{"compound": "LaO2", "space_group": "Amm2, no. 38", "method": "r2SCAN meta-GGA", "energy of formation [eV/atom]": -3.07}
{"compound": "(110)-oriented Hg2SSe surface", "space_group": "I-42d, no. 122", "system": "6.4 Å thin film", "method": "DFT-LDA", "remark": "doubtful: it includes the strain energy of another functional's geometry", "surface energy [J/m2]": 0.35}
{"compound": "pseudobrookite MgO5Ti2", "system": "substitutional As impurity at the Mg site, 1 out of 6", "method": "r2SCAN meta-GGA", "lattice constant a [Å]": 3.743, "lattice constant b [Å]": 9.774, "lattice constant c [Å]": 10.07, "mean distance from the doped site to its 6 nearest neighbours [Å]": 2.180, "change in volume per atom [%]": 1.380}
{"compound": "SrMgCu2Ga2", "space_group": "C2/m", "system": "In substituting for Mg, 1 in 4", "method": "HSE06 hybrid DFT", "density of states within about 0.4 eV of the Fermi level [states/eV per atom]": 0.323}
{"compound": "(110)-oriented HgKTeTl surface", "space_group": "F-43m, no. 216", "system": "8.5 Å thin film", "method": "TASK", "remark": "doubtful: the cells may differ in a second way, such as a distortion that only some of them made, so their differences needn't come from the stated change", "ionization energy [eV]": 3.75}
{"compound": "(110)-oriented H6IrNaRa surface", "space_group": "F-43m, no. 216", "system": "5.6 Å thin film", "method": "HSE06 hybrid DFT", "electron affinity [eV]": 1.06}
{"compound": "(10-10)-oriented Au3Rh2Zn4 surface", "space_group": "P-3m1, no. 164", "system": "11.1 Å thin film", "method": "r2SCAN+D3(BJ)+SOC", "remark": "doubtful: it includes the strain energy of another functional's geometry", "surface energy [J/m2]": 1.99}
{"compound": "Hf2Se10Sn3", "space_group": "C2/m, no. 12", "method": "r2SCAN+D3(BJ)", "remark": "without LO-TO splitting", "top optical phonon [cm-1]": 241}
{"compound": "NbB3", "space_group": "C2/c", "system": "Ta substituting for Nb, 25% Ta", "method": "HSE06 hybrid DFT", "density of states within about 0.4 eV of the Fermi level [states/eV per atom]": 0.187}
{"compound": "CaGeN", "space_group": "P4/nmm", "method": "vdW-DF3-opt1", "density of states within about 0.4 eV of the Fermi level [states/eV per atom]": 0.175}
{"compound": "HfZr2C3", "space_group": "P-3m1", "system": "(10-10) surface, 11.4 Å film", "method": "DFT (PBEsol)", "density of states within about 0.2 eV of the Fermi level [states/eV per atom]": 0.444}
{"compound": "(100)-oriented Pd6Pt2V surface", "space_group": "Fmmm, no. 69", "system": "7.7 Å thin film", "method": "HSE06 hybrid DFT", "work function [eV]": 4.89}
{"compound": "(010)-oriented Ca3GaMg2 surface", "space_group": "Cmmm, no. 65", "system": "16.1 Å thin film", "method": "r2SCAN+SOC", "work function [eV]": 2.97}
{"compound": "RuZn4", "space_group": "I4/m, no. 87", "method": "HISS", "density of states within about 0.2 eV of the Fermi level [states/eV per atom]": 0.193}
{"compound": "(10-10)-oriented B4W surface", "space_group": "P6_3/mmc, no. 194", "system": "5.1 Å thin film", "method": "DFT (PBEsol)", "density of states within about 0.2 eV of the Fermi level [states/eV per atom]": 0.301}
{"compound": "A15 Nb3Pt", "system": "substitutional Hf impurity at the Nb site, 1 out of 24", "method": "DFT (PBEsol)", "substitution energy [eV]": -0.38}
{"compound": "Ag3Se4V", "space_group": "P-43m, no. 215", "system": "neutral Se-on-Ag antisite, 32-atom supercell", "method": "DFT (PBEsol)", "net spin moment of the cell [μB]": 0.997, "largest spin moment on one atom [μB]": 0.249}
{"compound": "Ti4InSbN2", "space_group": "P-6m2", "method": "r2SCAN+D3(BJ)-ATM", "remark": "doubtful: it includes the strain energy of another functional's geometry", "energy of formation [eV/atom]": -1.20}
{"compound": "(100)-oriented Cl5Cs2Ni surface", "space_group": "I4mm, no. 107", "system": "18.0 Å thin film", "method": "DFT (PBEsol)", "ionization energy [eV]": 6.13}
{"compound": "Ba4PtPd2", "space_group": "I-42d", "system": "Au substituting for Pt, 1 in 4", "method": "r2SCAN meta-GGA", "density of states within about 0.4 eV of the Fermi level [states/eV per atom]": 0.551}
{"compound": "CGeNb3", "space_group": "Cmcm, no. 63", "method": "PET-OMat-S (machine-learned potential)", "elastic Debye temperature [K]": 448.9}
{"compound": "CoNbTi2", "space_group": "Cmmm, no. 65", "method": "HSE06 hybrid DFT", "density of states within about 0.4 eV of the Fermi level [states/eV per atom]": 0.763}
{"compound": "CaPtSn", "space_group": "P31m, no. 157", "system": "substitutional Zn impurity at the Sn site, 1 out of 9", "method": "r2SCAN+SOC", "density of states within about 0.4 eV of the Fermi level [states/eV per atom]": 0.437}
{"compound": "AlMgZr6", "space_group": "P4/mmm, no. 123", "system": "substitutional Mn impurity at the Mg site, 1 out of 4", "method": "BLYP", "density of states within about 0.4 eV of the Fermi level [states/eV per atom]": 1.053, "spin polarisation near the Fermi level [%]": -1.03, "largest spin moment on one atom [μB]": 3.585}